hydroxylated (101) face of α-cristobalite SiO2 with 4.9 OH nm⁻² present as single silanols, band of the antisymmetric C-H stretch of CH3 bonded to C (4 modes per cell) at the reacting site after the step O-SiMe3* + SiH2(NEt2)2 → O-SiH2(NEt2)* + SiMe3(NEt2) (earlier: SiMe3(NMe2) binds at O-H and loses NMe2 as HNMe2), lateral cell size 1.6 nm² / r2SCAN+rVV10 (remark: such values missed their lab check in r2SCAN+rVV10; the product may have lower forms) / lowest harmonic normal-mode frequency within the band: 3091 cm⁻¹ / maximum harmonic wavenumber among the band's modes: 3104 cm⁻¹